Computed values

thermally driven ALD of iridium on iridium (111) with Ir(C5H7O2)3, O2 and CH3OH dosed in that order, doses: 10 Pa for 2 s then 100 Pa for 10 s then 100 Pa for 10 s, with 5 s purges, acac: acetylacetonate by a mean-field microkinetic model on rev-vdW-DF2 (worse than guessing on published processes) (remark: this model missed its lab check; the model has no sink for the precursor's carbon, so any that stays limits growth; etching; that may be false, as this functional puts deposition too far uphill; the outcome rests on a by-product's vapour pressure, which is very unsure; etching may be this functional's error) => net per-cycle Ir growth at 400 °C -6.9 atoms/nm²
thermal ALD of IrSi on Si-terminated IrSi(011) (axes b < a < c) from Ir(EtCp)(cod), then SiH3N(CH3)2, doses: 10 Pa for 2 s then 100 Pa for 10 s, with 5 s purges, cod: 1,5-cyclooctadiene by a mean-field microkinetic model on optB88-vdW//rev-vdW-DF2 (worse than guessing on published processes) (remark: this model missed its lab check; growth from the precursor alone may be false; the model has no sink for the precursor's carbon, so any that stays limits growth; no growth of IrSi, with solid Si3N4 favoured; that may be false, as this functional puts deposition too far uphill) => net per-cycle Ir growth at 100 °C 0.00 atoms/nm², net per-cycle Si growth at 100 °C 0.00 atoms/nm²